Simulation summary

monoclinic SnSi3Ge3C (Cm, no. 8) by r2SCAN meta-GGA => mean shortest distance from Si to any other atom 2.271 Å, mean shortest distance from Ge to any other atom 2.133 Å